First-principles data

PBEsol gives Ga2Al5P7 [R3m] (+1% uniaxial strain along [11-20]) a reciprocal of the direction-averaged inverse hole effective mass of 0.343 mₑ, an E_strain of 0.768 meV/atom and a σ (uniaxial, tension positive) of 1.246 GPa.

r²SCAN predicts that YSc4Ir5 [P4/mmm] (remark: doubtful: the k-mesh, or the interpolation on it, may be too coarse) has a cell parameter a of 3.179 angstrom, a cell length c of 17.08 angstrom, a shortest Y–X distance (X in the first shell) of 2.966 angstrom and a longest Y–neighbour distance in the first coordination sphere of 3.540 angstrom.

MVS gives Ba3BiNa3Sb2 [P-62m, hexagonal] (applied [11-20]–[0001] shear of +1.2%) a calculated band gap of 1.5 eV.

PBEsol+DMFT predicts that CoCu2Ni3 [P3m1, trigonal] (uniaxial ε_[11-20] = +2.4%, ε⊥ = 0) has a largest local d moment surviving at long times in the paramagnet of 1.092 μ_B, a largest unscreened (instantaneous) d-shell local moment of 1.709 μ_B and a quasiparticle mass enhancement factor m*/mb of 2.399.